[transition-state theory on rev-vdW-DF2//r2SCAN+rVV10] amorphous SiO2 surface with an OH density of 4.1 nm⁻², reaction O-H* + Ru(tmm)(CO)3 → O-Ru(CO)3(tmm·H)* (Ru(tmm)(CO)3 = tricarbonyl(trimethylenemethane)ruthenium) at a full inhibitor layer of benzotriazole (bound by benzotriazole + OH* → C6H4N3* + H2O; 2.1 per nm²), less one molecule per cell,, surface cell area 1.45 nm², p = 10 Pa (remark: not checked against measurements; a lower path may exist; one patch of a glass that a learned potential made; the reference layer relaxed to a lower form; the slab has a lower form; with estimated vibrations): Arrhenius activation energy of the reaction from the adsorbed state (250 °C) = 1.47 eV, log10 of the rate constant of the reaction from the adsorbed state in s⁻¹ (250 °C) = -1.2, log10 of the reverse rate constant in s⁻¹ (250 °C) = 0.2, log10 of the forward rate per site in s⁻¹, ignoring the reverse reaction (250 °C) = -9.3